First-principles data

Calculations on the neutral C vacancy (V_C) in ordered Ta2CSi0.5Ge0.5 (P-6m2) (32-atom supercell) with DFT (r2SCAN) yield a mean outward shift of the defect site's first shell of neighbours of -0.010 Å and a largest shift of a host atom of 0.049 Å. With DFT (r2SCAN), we obtain for a neutral As-on-Sb antisite defect (As_Sb) (site 4 of 4) in Al5GaAs2Sb4 (P3m1) (48-atom supercell) a mean outward shift of the defect site's first shell of neighbours of -0.132 Å and a largest shift of a host atom of 0.141 Å. With DFT (r2SCAN), we obtain for the neutral Cd vacancy (V_Cd) in CdO (Pm-3n) (24-atom supercell) a mean outward shift of the defect site's first shell of neighbours of 0.317 Å and a largest shift of a host atom of 0.323 Å. With DFT (r2SCAN), we obtain for the neutral Ba vacancy (V_Ba) (site 2 of 2) in Nb2ScBa3O9 (P-3m1) (45-atom supercell) a mean outward shift of the defect site's first shell of neighbours of 0.076 Å and a largest shift of a host atom of 0.088 Å. With DFT (r2SCAN), we obtain for the neutral As vacancy (V_As) (site 2 of 3) in AlGa4N2As3 (R3m) (30-atom supercell) a mean outward shift of the defect site's first shell of neighbours of -0.258 Å and a largest shift of a host atom of 0.437 Å. With DFT (r2SCAN), we obtain for the neutral Mg vacancy (V_Mg) in Pt3Mg2Si (R-3m) (24-atom supercell) a mean outward shift of the defect site's first shell of neighbours of -0.051 Å and a largest shift of a host atom of 0.548 Å. With DFT (r2SCAN), we obtain for a neutral Co-on-Ge antisite defect (Co_Ge) (site 1 of 4) in NiCo3Ge8 (C2) (36-atom supercell) a mean outward shift of the defect site's first shell of neighbours of -0.032 Å and a largest shift of a host atom of 0.197 Å. With DFT (r2SCAN), we obtain for a neutral Cu-on-Mg antisite defect (Cu_Mg) in CuAgAuY3Mg3 (P3) (27-atom supercell) a mean outward shift of the defect site's first shell of neighbours of -0.072 Å and a largest shift of a host atom of 0.167 Å. Calculations on a neutral Al-on-Ga antisite defect (Al_Ga) in AlGa2Pd4Ca (R-3m) (32-atom supercell) with DFT (r2SCAN) yield a mean outward shift of the defect site's first shell of neighbours of -0.026 Å and a largest shift of a host atom of 1.104 Å. Calculations on a neutral Mg-on-In antisite (site 2 of 2) in MgIn2SnO6 (R3) (40-atom cell) with DFT (r2SCAN) yield a mean outward shift of the defect site's first shell of neighbours of -0.040 Å and a largest shift of a host atom of 0.057 Å. Calculations on a neutral Mg-on-Pt antisite in MgPtAs (F-43m) (48-atom cell) with DFT (r2SCAN) yield a mean outward shift of the defect site's first shell of neighbours of 0.152 Å and a largest shift of a host atom of 0.247 Å. Calculations on a neutral N vacancy (next to 5 Al and 1 Ti) in TiAl3N4 (I4/mmm) (40-atom cell) with DFT (r2SCAN) yield a mean outward shift of the defect site's first shell of neighbours of -0.021 Å and a largest shift of a host atom of 0.270 Å. Calculations on the neutral Sb vacancy (V_Sb) in Ba3NaSbO6 (R-3c) (44-atom supercell) with DFT (r2SCAN) yield a mean outward shift of the defect site's first shell of neighbours of 0.245 Å and a largest shift of a host atom of 0.255 Å. Calculations on the neutral Ag vacancy (V_Ag) in InZn3Ag3 (P63/m) (28-atom supercell) with DFT (r2SCAN) yield a mean outward shift of the defect site's first shell of neighbours of -0.055 Å and a largest shift of a host atom of 0.241 Å. Calculations on the neutral C vacancy (V_C) in Sc4C2F (R-3m) (28-atom supercell) with DFT (r2SCAN) yield a mean outward shift of the defect site's first shell of neighbours of 0.069 Å and a largest shift of a host atom of 0.080 Å. Calculations on a neutral Al vacancy (next to 12 Al) in TiAl7 (Fm-3m) (32-atom cell) with DFT (r2SCAN) yield a mean outward shift of the defect site's first shell of neighbours of -0.011 Å and a largest shift of a host atom of 0.011 Å.